HSE06 ΔSCF on r2SCAN+rVV10 geometries run on bare Ge(100) in the p(2×2) buckled-dimer reconstruction, surface Ge atom (bonded to 3 Ge, and to O of the adsorbate; 0.4 Å below the adsorbate-free surface's top heavy atom) beside the adsorbed product of the step H2O → OH* + H* (H2O dissociates at a bond to H), adsorbed at an areal density of 0.78/nm² (remark: a 3p hole stands in for the 3d one; the product may have lower forms) finished: core-level Ge 3d5/2 binding energy (from the vacuum level of the adsorbate-free surface, calibrated to one measured line) = 34.43 eV, core-level Ge 3d5/2 binding-energy shift (relative to the substrate's own line) = 0.61 eV